Calculated properties

crystal	space group	method	remark	enthalpy of formation [eV per atom]
InAlPBi	P-4m2	DFT-PBEsol	-	-0.05
InCuHfSe3	Cmcm	DFT-r2SCAN	-	-0.93
ordered NaCd0.5Zn1.5Al0.5Ga0.5O4	P1	DFT-PBEsol	-	-1.78
Zr2RuZn	P4/mmm	revTPSS	doubtful: it includes the strain energy of another functional's geometry	-0.45
LaSb2B2N	I4/mmm	DFT (LDA)	doubtful: it includes the strain energy of another functional's geometry	-0.15
KNaS	P63/mmc	DFT-r2SCAN	-	-1.25
ordered ZrCuGe0.5Si0.5P	P-4m2	DFT-r2SCAN	-	-0.77
Hf2SnPtSe8	P3m1	MS1	doubtful: it includes the strain energy of another functional's geometry	-0.86
CoNi	Pm-3m	RPA@PBEsol	doubtful: it includes the strain energy of another functional's geometry	0.10
CoAuP	P4/nmm	WC	-	-0.18
Zr5NbC2N4	Amm2	DFT-r2SCAN	-	-1.15
Na2LiRhH6	P-3m1	DFT-PBEsol	-	-0.40
Ru2Cu2Co	Immm	PET-OMat-S (machine-learned potential)	-	0.24
SnCdSeTe	Pmc21	SCAN+rVV10	-	-0.34
Mg2PdIn	P4/mmm	vdW-DF3-opt1	-	-0.39
CsAlSe2	Ama2	r2SCAN+D3(BJ)-ATM	-	-1.35